Computed values

crystal; symmetry; method; mean Bader charge on strontium atoms [e]; mean Bader charge on zinc atoms [e]; mean Bader charge on silicon atoms [e]
Zn3Sr4Si; Pmm2, no. 25; r2SCAN; 1.26; -1.12; -1.69